Simulation summary

CoNi3B4 (Cm) was studied in r2SCAN, where its average distance from Ni to its 7 nearest neighbors equals 2.137 angstrom and its average distance from Co to its 7 nearest neighbors equals 2.121 angstrom.